Simulation summary

triclinic C16H11IO [No. 1], at 2 gigapascals
functional: DD-PBE0
calculated band-gap energy: 3.4 eV

rhombohedral LAO, shear strain of +3.6% between the [1-100] and [11-20] directions
functional: PBEsol+D3(BJ)
remark: doubtful
direction-averaged hole mass m_h (harmonic mean): 1.450 m_e

monoclinic MgZnZr2P4O16 [No. 12]
functional: DFT (PBEsol)
remark: doubtful
direction-averaged hole mass m_h (harmonic mean): 3.505 m_e

C6H16Cu2N2O12 [P-1], at 1 GPa
functional: MACE-MPA-0+D3(BJ) (machine-learned potential)
remark: without LO-TO splitting
maximum zone-center phonon frequency (no LO-TO splitting): 3365 cm-1

tetragonal FeCo2Ni [No. 123]
functional: DFT (PBEsol)
electronic density of states near the Fermi level (within about 0.2 eV): 0.932 states/eV per atom
average Fermi velocity: 3.262 10⁵ m/s
spin polarization ratio near the Fermi energy: -55.80 %
maximum site-projected spin moment: 2.601 μ_B
MAE (positive for easy axis): 0.016 meV atom⁻¹
uniaxial magnetocrystalline anisotropy constant K_u (positive for easy axis): 0.242 MJ/m³

trigonal SrCd2As2 [No. 164]
functional: DFT-LDA
remark: without LO-TO splitting
maximum zone-center phonon frequency (no LO-TO splitting): 182 cm-1

CoPtNiSi3 [Pmm2], +1% biaxial strain in the (100) plane
functional: r2SCAN meta-GGA
volume: 14 Å³/atom

rhombohedral NaScAg2Cl6 [No. 146], at 3 gigapascals
functional: DFT (PBEsol)
remark: doubtful: two programs disagree under PBEsol
direction-averaged hole mass m_h (harmonic mean): 2.330 m_e

Zr3TiBi4 [P3m1]
functional: HSE06 hybrid DFT
formation energy from the elements: -0.3 eV/atom

orthorhombic PbMg2O3 [No. 71]
functional: DFT (PBEsol)
direction-averaged hole mass m_h (harmonic mean): 0.441 m_e

tetragonal YTiMoIr2 [No. 119]
functional: TM
formation energy from the elements: -0.5 eV/atom

hexagonal Mg3Y3PtCu2 [No. 189]
functional: SevenNet-l3i5 (machine-learned potential)
formation energy from the elements: -0.5 eV/atom